| compound | space group | theory | shear modulus (Hill average) [GPa] | Young's modulus (Hill average) [GPa] | elastic constant C11 [GPa] | elastic constant C12 [GPa] | elastic constant C13 [GPa] | elastic constant C33 [GPa] |
|---|---|---|---|---|---|---|---|---|
| VCr2Mn3 | P4/mmm | PET-OMat-S (machine-learned potential) | 102.3 | 261.7 | 351.3 | 120.2 | 120.6 | 349.3 |